OFR2 predicts that TiW₂NiSi₄ (space group #6) has a near-Fermi-level density of states (DOS, window half-width ≈ 0.2 eV) of 0.640 states/eV per atom. GGA-PBEsol gives Pb₂SnTi₃O₉ (space group #65) a formation enthalpy of -2.37 eV/atom. When unstrained Fe3Al (Fm-3m) is measured, the saturation moment per atom is 1.3 μB. HSEsol gives D03 triiron aluminide (-0.75% uniaxial strain along [110]) a net spin moment of 1.99 μB/atom. GGA-PBEsol gives KCaHgSb (space group #215) (on the lattice of KBaHgSb) (remark: doubtful) a m_h* (harmonic average over directions) of 0.476 m_0. r2SCAN+D3(BJ)-ATM predicts that C₁₃H₉BrN₂O₂Te (space group #14) has a volume of 11.1 Å³ per atom. BLYP gives Hf₂S (dihafnium sulfide) (space group #194) (+2.25% shear strain between [0001] and [11-20]) (remark: doubtful) a near-Fermi-level density of states (DOS, window half-width ≈ 0.2 eV) of 0.465 states/eV per atom. GGA-PBEsol predicts that Mn₂RuZnC (space group #123) (remark: not the ground state) has a density of 8.369 g/cm^3, an average nearest-neighbour interatomic distance of 2.072 Å, a cell parameter a of 3.794 Å, a c lattice constant of 3.974 Å and an average nearest-neighbor distance at the 2-coordinate Ru site of 1.987 Å. r²SCAN predicts that Ga₂Al₄P₅As (space group #156) (-4.5% biaxial strain in the (0001) plane) has a 50th-percentile optical transition energy of 5.252 eV, a strain energy of 57.32 meV/atom and a half-trace of the in-plane stress tensor (compression negative) of -10.36 GPa.